With rev-vdW-DF2, we obtain for Al(N(CH3)2)(dmap) adsorbed on Al-terminated Ni2Al3(10-11) (dmap: 1-dimethylamino-2-propoxide) a longest aluminum-nitrogen bond length in the adsorbate of 2.10 Å and a longest carbon-nitrogen bond length in the adsorbate of 1.49 Å.